Sc3Ga5BAl3N12 (space group P31m), -1% biaxial strain in the (10-10) plane / r2SCAN / atomic volume: 11.2 A^3/atom
CSi5 (space group Imm2) / PBEsol / formation energy from the elements: 0.12 eV per atom
ordered In0.5Ga0.5P0.5Sb0.5 (space group No. 160) / PBEsol / atomic volume: 26.9 A^3/atom
LaLuAl2O6 (space group No. 164), at 3 gigapascals / PBE0@PBE / calculated minimum direct band gap: 6.350 eV
AlCN2 (space group No. 194) / PET-OMAD-S (machine-learned potential) / bulk elastic modulus: 193 GPa
ordered Sn1.5Ge1.5N4 (space group No. 174), biaxially strained by +2% in the (0001) plane / PET-MAD-S 1.6 (machine-learned potential) / atomic volume: 14.8 A^3/atom
Li2TeO3 (space group Cc), -0.5% biaxial strain in the (100) plane / LDA / elastic strain energy: 0.390 meV/atom / average in-plane normal stress (+ tensile, − compressive): -0.651 GPa
Ga2NAs (space group No. 160) / PBEsol / atomic volume: 17.0 A^3/atom